r²SCAN predicts that ScZrFe₁₀ [Pmmm] has a number of 3d electrons per scandium atom in filled states of 1.9, an occupied Sc 3d band centre relative to EF of -1.83 eV, a number of 4d electrons per zirconium atom in filled states of 3.1, an occupied Zr 4d band centre relative to EF of -2.30 eV, a number of 3d electrons per iron atom in filled states of 6.8 and an occupied Fe 3d band centre relative to EF of -2.33 eV.

r2SCAN+rVV10 predicts that C₇H₈BrNO [P-1] has a number of 2p electrons per nitrogen atom in filled states of 3.6, a nitrogen 2p band centre (filled states only, valence band top at zero) of -4.25 eV, a number of 4p electrons per bromine atom in filled states of 5.0 and a bromine 4p band centre (filled states only, valence band top at zero) of -2.42 eV.

r2SCAN+rVV10 predicts that C₁₀H₁₅N₅O₂ [P-1] has a number of 2p electrons per nitrogen atom in filled states of 3.1 and a nitrogen 2p band centre (filled states only, valence band top at zero) of -4.98 eV.

r²SCAN gives Sr2NbN3 [C2/c] a number of 4d electrons per niobium atom in filled states of 3.0, a niobium 4d band centre (filled states only, valence band top at zero) of -2.99 eV, a number of 2p electrons per nitrogen atom in filled states of 4.4 and a nitrogen 2p band centre (filled states only, valence band top at zero) of -1.99 eV.

r²SCAN predicts that Ba₃YRhO₆ [R-3c] has a number of 5p electrons per barium atom in filled states of 5.8, a barium 5p band centre (filled states only, valence band top at zero) of -11.71 eV, a number of 4d electrons per yttrium atom in filled states of 1.3, an yttrium 4d band centre (filled states only, valence band top at zero) of -3.14 eV, a number of 4d electrons per rhodium atom in filled states of 7.4 and a rhodium 4d band centre (filled states only, valence band top at zero) of -2.17 eV.

r²SCAN gives Rh5ZnIn4 [P4/mmm] a number of 4d electrons per rhodium atom in filled states of 8.5, an occupied Rh 4d band centre relative to EF of -2.49 eV, a number of 3d electrons per zinc atom in filled states of 10, an occupied Zn 3d band centre relative to EF of -7.07 eV, a number of 5s electrons per indium atom in filled states of 1.0 and an occupied In 5s band centre relative to EF of -7.04 eV.

r²SCAN predicts that double perovskite strontium yttrium tantalate has a number of 4d electrons per yttrium atom in filled states of 1.2, an yttrium 4d band centre (filled states only, valence band top at zero) of -2.15 eV, a number of 5d electrons per tantalum atom in filled states of 2.3, a tantalum 5d band centre (filled states only, valence band top at zero) of -3.06 eV, a number of 2p electrons per oxygen atom in filled states of 5.1 and an oxygen 2p band centre (filled states only, valence band top at zero) of -1.53 eV.

r2SCAN+rVV10 gives LaRhBr [R-3m] a number of 5d electrons per lanthanum atom in filled states of 1.8, an occupied La 5d band centre relative to EF of -2.82 eV, a number of 4f electrons per lanthanum atom in filled states of 0.2, an occupied La 4f band centre relative to EF of -2.03 eV, a number of 4d electrons per rhodium atom in filled states of 8.3 and an occupied Rh 4d band centre relative to EF of -2.24 eV.

r2SCAN+rVV10 gives Cs₂PaNpS₄ [P2/m] a number of 5p electrons per cesium atom in filled states of 5.9, an occupied Cs 5p band centre relative to EF of -10.40 eV, a number of 6d electrons per protactinium atom in filled states of 2.5, a number of 5f electrons per protactinium atom in filled states of 1.8, an occupied Pa 5f band centre relative to EF of -1.35 eV and a number of 6d electrons per neptunium atom in filled states of 2.0.

r2SCAN+rVV10 gives SbClF₁₀ [Pbcm] a number of 5s electrons per antimony atom in filled states of 0.6, an antimony 5s band centre (filled states only, valence band top at zero) of -6.49 eV, a number of 5p electrons per antimony atom in filled states of 0.8, an antimony 5p band centre (filled states only, valence band top at zero) of -3.27 eV, a number of 3p electrons per chlorine atom in filled states of 2.3 and a chlorine 3p band centre (filled states only, valence band top at zero) of -8.49 eV.

r2SCAN+U gives Li₃FeHP₂O₈ [P-1] a number of 2p electrons per oxygen atom in filled states of 5.1 and an oxygen 2p band centre (filled states only, valence band top at zero) of -4.63 eV.

r²SCAN gives RaGaAlO₄ [P321] a number of 2p electrons per oxygen atom in filled states of 5.2 and an oxygen 2p band centre (filled states only, valence band top at zero) of -1.65 eV.

r²SCAN gives Be₂Am₂SiO₇ [P-42₁m] a number of 2p electrons per oxygen atom in filled states of 5.0 and an oxygen 2p band centre (filled states only, valence band top at zero) of -4.35 eV.

r2SCAN+U gives NaYbFeO₃ [C2/m] a number of 5d electrons per ytterbium atom in filled states of 1.3, an occupied Yb 5d band centre relative to EF of -4.28 eV, a number of 4f electrons per ytterbium atom in filled states of 13.1, an occupied Yb 4f band centre relative to EF of -1.89 eV, a number of 3d electrons per iron atom in filled states of 6.1 and an occupied Fe 3d band centre relative to EF of -4.00 eV.

r²SCAN gives HfTiMoZn [P4mm] a number of 3d electrons per zinc atom in filled states of 9.9 and an occupied Zn 3d band centre relative to EF of -7.17 eV.

r²SCAN gives V6Ga2P [P-62m] a number of 3p electrons per phosphorus atom in filled states of 3.7 and an occupied P 3p band centre relative to EF of -5.23 eV.